According to vdW-DF-cx, ordered AlSb₀.₅As₀.₅ in I-42d has a crystallographic density D_x of 4.01 g/cm³ and an energy above the convex hull of competing phases of 15 meV atom⁻¹.
According to the RPA on formation and cohesion (on r2SCAN's orbitals), Mg3Al2Se6 in R-3m has a formation energy E_f at the RPA level of -1.32 eV atom⁻¹ and a RPA cohesive energy of 3.57 eV atom⁻¹.
According to DFT-r2SCAN, ZrFe₃ in P6₃/mmc has a bulk elastic modulus of 148 GPa.
According to DFT-PBEsol, Zr₅Ge₂As₂ in Cmce has an average volume per atom of 19.0 Å³ per atom.
According to DFT-r2SCAN, TaMoN in P4/nmm has a formation energy of -0.89 eV atom⁻¹.
According to DFT-r2SCAN, Co₅Sn₇ in I4mm has a formation energy of 0.08 eV atom⁻¹.
According to DFT-r2SCAN, lanthanum hafnium oxide in Cmc2₁ has a net magnetic moment μ of 0.00 μ_B/atom.
According to DFT-r2SCAN, lithium tetrahydridogallate in Cmcm has a first-stage gravimetric H₂ release capacity of 4.10 %.